DFT results

Calculations on the etch step (*N)2SiF2 + HCOOH(g) → (*N)SiF2(OCHO) + *NH (HCOOH breaking the Si-N back bond; once the site has reacted with 1 HF; the site also has a dative bond to *NH2) on β-Si3N4(0001) with 6.0 NH2 and 6.0 NH per nm² (1.50 nm² cell) with HSE06-D3(BJ)//r2SCAN+rVV10 with a ωB97M-V cluster correction (remark: not checked against measurements; other bonds change too) yield a reaction energy from separated reactants to product of -0.71 eV.
Calculations on the reaction Sc(acac)* → Sc(CH3C(O)CHC(CH2)O)* + H* on Al/Sc-terminated Al3Sc(111) (acac: acetylacetonate) with rev-vdW-DF2 (remark: this method puts whole depositions too far uphill) yield a ΔE_rxn (species adsorbed separately) of -0.04 eV.